Simulation summary

- *BHN(CH$_3$)$_2$ → *BN(CH$_3$)$_2$ + *H over Mo(321): rev-vdW-DF2 stretched B-H bond length in the TS geometry (bond breaking) 1.62 Å, modulus of the imaginary harmonic frequency of the transition structure on a rigid slab 535 cm⁻¹, q$_{Bader}$(ads) at the TS -0.80 e, ΔE$_{ZPE}$‡ for the forward reaction -0.07 eV
- BH* + * → B* + H* on Ru(10$\bar{1}$5), with * a surface site: rev-vdW-DF2 stretched B-H bond length in the TS geometry (bond breaking) 1.89 Å, modulus of the imaginary harmonic frequency of the transition structure on a rigid slab 486 cm⁻¹, q$_{Bader}$(ads) at the TS -0.17 e, ΔE$_{ZPE}$‡ for the forward reaction -0.03 eV